Task: estimate the DFT-PBEsol result for ScAuS2 (No. 166).
Answer: min. optical phonon freq. at Γ (imag. as negative) 72.31 1/cm

Q: What does DFT-PBEsol give for Hf2GeN (No. 194)?
A: The min. optical phonon freq. at Γ (imag. as negative) is 63.49 1/cm.

Q: What does DFT-PBEsol give for CoNiAgIr (Pmm2)?
A: The min. optical phonon freq. at Γ (imag. as negative) is 104.0 1/cm.

Task: estimate the DFT-PBEsol result for Ga3B2As5 (No. 44).
Answer: min. optical phonon freq. at Γ (imag. as negative) 65.52 1/cm

Task: estimate the EAM (force field) result for CoNi2 (I4/mmm) (-1% biaxial strain in the (001) plane).
Answer: min. optical phonon freq. at Γ (imag. as negative) 136.4 1/cm

Q: What does DFT-PBEsol give for CuNbO3 (C2/m) (-1% biaxial strain in the (001) plane)?
A: The min. optical phonon freq. at Γ (imag. as negative) is 36.66 1/cm.

Task: estimate the DFT-PBEsol result for Rb2ZnCl2Br2 (No. 139).
Answer: min. optical phonon freq. at Γ (imag. as negative) 48.61 1/cm, mean electronic dielectric constant ε_∞ 3.252, zero-frequency electronic refractive index (directional average) 1.803 and signed birefringence (n_ε − n_ω) -0.014

Q: What does DFT-r2SCAN give for InGa5Bi6 (No. 156) (-1% (0001) biaxial strain) (remark: doubtful: differences from other cells or methods may come from unequal k-meshes, smearings or other settings)?
A: The min. optical phonon freq. at Γ (imag. as negative) is 20.07 1/cm.